Calculated properties

1. SiC (space group #186), 4H polytype, in tension along [10-11], other stresses relaxed: DFT (r2SCAN) d(Si–C) of the most stretched bond at tensile strain ε = 12.5% 2.047 Å, d(Si–C) of the most stretched bond at tensile strain ε = 15% 2.097 Å, d(Si–C) of the most stretched bond at tensile strain ε = 17.5% 2.158 Å, d(Si–C) of the most stretched bond at tensile strain ε = 19.1% 2.226 Å, d(Si–C) of the most stretched bond at tensile strain ε = 20% 2.267 Å